DFT results

RPBE ΔSCF on r2SCAN+rVV10 geometries predicts that a surface Ni atom (bonded to H, 6 Al and 4 Ni, and to Ge of the adsorbate; level with the adsorbate-free surface's top heavy atom; one of 2 alike) beside reacted GeH4 (split into GeH3 (on Ni) and H (on Ni)) on bare (110) face of NiAl (at a coverage of 1.08/nm²) (remark: its lab check passed, but had no case like this; other products may be lower) has a BE(Ni 2p3/2) relative to the Fermi edge with single-line experimental calibration of 853.00 eV and a Ni 2p3/2 binding energy shift relative to the substrate peak of 0.13 eV. r2SCAN ΔSCF on r2SCAN+rVV10 geometries gives a surface Ni atom (bonded to H and 4 Si, and to Si of the adsorbate; 0.1 Å above the adsorbate-free surface's top heavy atom) beside reacted trisilylamine (split into H7NSi3 (on Ni and Si), H (on Si) and H (on Ni)) on bare (010) surface of NiSi (space group Pnma, b < a and b < c) (at a coverage of 0.89/nm²) (remark: its lab check passed, but had no case like this; the thin slab distorts; the surface is metastable, as it has a lower form; its calibration, in a metal, may not carry over; other products may be lower) a BE(Ni 2p3/2) relative to the Fermi edge with single-line experimental calibration of 853.24 eV.